DFT results

crystal; symmetry; case; theory; remark; result
hydroxylated monoclinic ZrO2(-111) surface (4.5 bridging OH/nm²); -; "surface Zr atom (bonded to 6 O, and to N of the adsorbate; 1.2 Å below the adsorbate-free surface's top heavy atom) beside the adsorbed product of the step O-Hf(C5H5)(NMe2)2* + H2O → O-Hf(C5H5)(NMe2)(OH)* + HNMe2 (earlier: HfCp(NMe2)3 binds at O-H and loses NMe2 as HNMe2), adsorbate coverage of 0.75 per nm²"; r²SCAN on r²SCAN+rVV10 geometries; the product may have lower forms; "Bader atomic charge q(Zr) in the electronic ground state 2.65 e; Bader charge of Zr with the core hole (hole charge included) 2.67 e"
CuAl; C2/m; Al monovacancy (VAl), Al(4i) site with dNN = 2.43 Å (to Cu), cell angle β = 125°; r2SCAN meta-GGA; -; "relaxation volume in a 240-site supercell -3.7 Å³; vacancy-to-nearest-Cu distance 2.41 Å"
the gas-phase reaction Ru(EtCp)2 + HF → Ru(EtCp)F + EtCpH; -; -; transition-state theory on ωB97M-V//PBE0-D3(BJ); "not checked against measurements; the saddle lies below the separated products; the barrier from the reactants' complex may be much higher"; "log10 of the pseudo-first-order rate coefficient (s⁻¹) at 200 °C under 100 Pa of the co-reactant -16.6; log10 of the pseudo-first-order rate coefficient (s⁻¹) at 300 °C under 100 Pa of the co-reactant -12.5; log10 of the pseudo-first-order rate coefficient (s⁻¹) at 400 °C under 100 Pa of the co-reactant -10.1"
isolated system of one neutral chlorine atom and one neutral barium atom; -; lowest of the calculated electronic states; scalar-relativistic r²SCAN; -; "E(HOMO) at a distance of 0.6 Å -3.34 eV; E(HOMO) at a distance of 0.7 Å -3.50 eV; E(HOMO) at a distance of 0.8 Å -3.72 eV; E(HOMO) at a distance of 0.9 Å -3.52 eV; E(HOMO) at a distance of 1 Å -2.16 eV; E(HOMO) at a distance of 1.1 Å -2.11 eV"
isolated system of one neutral germanium atom and one neutral platinum atom; -; lowest potential curve found, separated-atom asymptote set to zero; scalar-relativistic CCSD(T); not checked against measurements; potential energy of interaction with the atoms 0.9 Å apart 314.1 eV
the gas-phase abstraction SiF4 + H → SiF3 + HF; -; -; r²SCAN-D4//ωB97X-D3(BJ); -; enthalpy change of the reaction at 298 K 112.9 kJ mol⁻¹
Ta(NH)F2 on N-terminated ε-TaN(10-11); -; -; RPBE//rev-vdW-DF2; the same calculation in rev-vdW-DF2 missed its lab check; ΔE_form (ref. Ta(s), HF(g), NH3(g), H2(g)) -4.48 eV
β-Si3N4(0001), surface coverage 6.0 NH2 nm⁻² and 6.0 NH nm⁻²; -; "reaction N-AlMe2* + NH3 + NH3 → N-AlMe(NH2)* + CH4 + NH3 (co-reactant's ligand exchange; following N-H* + AlMe3 → N-AlMe2* + CH4; the grafted Al is bonded to one N and two NH2 of the surface), 1.50 nm² supercell"; RPBE//r²SCAN+rVV10; r2SCAN+rVV10 missed its lab check on barriers; "surface reaction barrier from the adsorbed reactant, E_act 1.27 eV; ΔE‡ measured from the infinitely separated reactants 1.09 eV"
t-phase HfO2 (space group P42/nmc) with 6.25 cation% Si; -; film constrained in plane to the (111) net of the polar phase, biaxially strained by +2%, own lowest-energy orientation, alloy modeled by one Hf30Si2O64 SQS; HSE06 on r²SCAN+rVV10 geometries; "not checked against measurements; the polar phase is strongly distorted; the tetragonal cell is distorted, and is tetragonal only on average"; "highest occupied state relative to that of the polar Pca2_1 film (anion alignment) -0.04 eV; ΔEC relative to the polar Pca21 film (aligned at the anions) 0.11 eV"
short-circuited MIM structure (insulator: wurtzite AlN(0001), electrodes: MoSi2(110)); -; 8 cation planes thick, tetragonal MoSi2 strained to fit the film, abrupt single-domain model, planes counted from the interface that the polarization points away from; r²SCAN+rVV10; "not checked against measurements; an electrode reconstructed"; "layer-projected DOS at the Fermi energy, cation layer 7 0.0063 per eV per cation; layer-projected DOS at the Fermi energy, cation layer 8 0.021 per eV per cation"
Nb single atom on pristine GaS monolayer, free-standing; -; -; RPBE on r²SCAN+rVV10 geometries; "not checked against measurements; the top is a crossing of two electronic states; the highest hop lies on one face, not in the crossing; a lower state that displaces an atom of the sheet isn't counted"; barrier to cross the sheet from its most stable binding site 2.11 eV
interstitial H at the coincidence interface of Al3Sc(111) with N-terminated TiN(111); -; one solute atom per 0.87 nm², matched at 1:4 surface cells, rotated by 0°, TiN strained by -3.4% and -3.4%; r2SCAN meta-GGA; "not checked against measurements; an idealized interface, with no sites tried inside the TiN"; segregation energy for the energetically preferred site, interstitial solute in bulk Al3Sc as reference (negative = stable segregation) -0.90 eV
SiCl2F2 adsorbed at the (011) face of IrSi with Si termination (axis convention b < a < c); -; -; r²SCAN+rVV10//rev-vdW-DF2; the same calculation in rev-vdW-DF2 missed its lab check on binding energies; "harmonic Gibbs free energy of adsorption at 10 Pa and 200 °C 0.74 eV; harmonic Gibbs free energy of adsorption at 10 Pa and 300 °C 0.98 eV; harmonic Gibbs free energy of adsorption at 10 Pa and 400 °C 1.21 eV"
decomposition of surface-bound CHCHCHCHC to surface-bound CCHCHCHC and hydrogen adatom on Ru(10-11); -; -; harmonic transition-state theory on RPBE//rev-vdW-DF2; -; "log10 kf(200 °C) in s⁻¹ 10.6; log10 kf(300 °C) in s⁻¹ 11.2; log10 kf(400 °C) in s⁻¹ 11.5; log10 of the reverse rate constant in s⁻¹ at 300 °C, per site at unit coverages 7.4"
decomposition of surface-bound SiCH3 to surface-bound CH3 and silicon adatom on W(110); -; -; r²SCAN+rVV10//rev-vdW-DF2; the same calculation in rev-vdW-DF2 missed its lab check; activation energy from the adsorbed reactant 1.29 eV
amorphous Ga2O3 (a-Ga2O3); -; "O atom (neighbours Ga at 1.82 Å (which has 3 O), Ga at 1.93 Å (5 O), Ga at 1.96 Å (6 O); 3.02 Å from the defect) at an O vacancy (charge +1; the missing O was bonded to 2 Ga; nearest metals Ga at 1.8 Å, Ga at 1.9 Å, Ga at 2.6 Å, Ga at 3.6 Å and Ga at 3.6 Å)"; HSE06 on r²SCAN geometries; "a learned potential made the glass; the structure isn't a minimum in HSE06; this form is never the stable one in HSE06"; "Ns↑ − Ns↓ in the atom's PAW sphere 0.005 electrons; on-site p spin magnetisation within the PAW radius 0.099 electrons"